Computed values

DFT-r2SCAN run on Pd5Pb3 (C2/c) finished: Pd–Pb nearest-neighbor distance = 2.74 Å
r2SCAN+U+rVV10 run on VIn3Na3Cl8 (R-3m, #166) finished: V–Cl nearest-neighbor distance = 2.53 Å, Na–Cl nearest-neighbor distance = 2.75 Å, In–Cl nearest-neighbor distance = 3.15 Å